DFT results

| crystal | space group | theory | lowest zone-center optical phonon frequency (negative if imaginary) [cm-1] |
|---|---|---|---|
| Ga6NP4As | P3m1 | GFN1-xTB (tight binding) | 39.65 |